Computed values

Ta2O5 (space group Pmm2), +2.4% biaxial strain in the (001) plane by GGA-PBEsol => electron effective mass 0.54 m0
O9 Sr3 Ti2 Zr1 (space group P4/mmm, tetragonal), -1% equibiaxial strain in (110) by r²SCAN => electron effective mass 0.68 m0
Ba1 O7 Sn2 Zr1 (space group Imma, orthorhombic) by GGA-PBEsol => electron effective mass 0.33 m0
LiAlSe2 (space group R3m) by PBE+D3(BJ) => electron effective mass 0.18 m0